Calculated properties

* ZrO2 in the tetragonal P42/nmc structure with In replacing 6.25% of the cations, charge-balanced by vacancies on 1.56% of the O sites, lattice-matched to the polar phase's (111) plane under 0% biaxial strain, own minimum-energy orientation, cation disorder from a single Zr30In2O63 SQS: r²SCAN+rVV10 ⟨Z*⟩ of In 3.64 e, ⟨Z*⟩ of Zr 5.41 e, ⟨Z*⟩ of O -2.69 e